First-principles data

AsP in C2/m / r2SCAN+rVV10 / per-atom electron population of the occupied As(4s) states 1.7 / centroid of the occupied As 4s PDOS (E_VBM = 0) -11.09 eV / per-atom electron population of the occupied As(4p) states 3.2 / centroid of the occupied As 4p PDOS (E_VBM = 0) -4.25 eV / per-atom electron population of the occupied P(3p) states 3.3 / centroid of the occupied P 3p PDOS (E_VBM = 0) -4.47 eV
KNiGa2(PO4)3·2H2O in C2/c / r2SCAN+U / per-atom electron population of the occupied O(2p) states 5.0 / centroid of the occupied O 2p PDOS (E_VBM = 0) -3.16 eV
cesium yttrium cobalt selenide (CsYCoSe3) in Cmcm / r2SCAN+rVV10 / per-atom electron population of the occupied Cs(5p) states 6.0 / centroid of the occupied Cs 5p PDOS (E_VBM = 0) -8.18 eV / per-atom electron population of the occupied Y(4d) states 1.9 / per-atom electron population of the occupied Co(3d) states 7.5 / centroid of the occupied Co 3d PDOS (E_VBM = 0) -2.45 eV / per-atom electron population of the occupied Se(4p) states 4.9
lanthanum iridium silicide (LaIrSi3) in I4mm / r²SCAN / per-atom electron population of the occupied La(5d) states 2.3 / occupied La 5d band center relative to the Fermi level -3.45 eV / per-atom electron population of the occupied La(4f) states 0.2 / occupied La 4f band center relative to the Fermi level -2.02 eV / per-atom electron population of the occupied Ir(5d) states 8.1 / occupied Ir 5d band center relative to the Fermi level -3.73 eV